Simulation summary

binary-encounter-Bethe (BEB) theory on G0W0 levels//ωB97X-D3(BJ) gives gaseous Cr(CO)5(CNMe) (name: pentacarbonyl(methyl isocyanide)chromium) (remark: not checked against measurements) a 50 eV total electron ionisation (EI) cross-section of 23.5 Å², a 70 eV total electron ionisation (EI) cross-section of 26.0 Å², a 100 eV total electron ionisation (EI) cross-section of 26.4 Å², a 200 eV total electron ionisation (EI) cross-section of 22.4 Å², a 500 eV total electron ionisation (EI) cross-section of 13.9 Å² and a 1000 eV total electron ionisation (EI) cross-section of 8.61 Å².